DFT results

r2SCAN meta-GGA gives Pd (palladium) a colour CIELAB (L*) of 87, a colour CIELAB (a*) of 2, a colour CIELAB (b*) of 1 and a colour CIELAB (C*) of 2.
r2SCAN meta-GGA gives HfTa3C4 (Pm-3m) a colour CIELAB (L*) of 71, a colour CIELAB (a*) of 13, a colour CIELAB (b*) of 22 and a colour CIELAB (C*) of 25.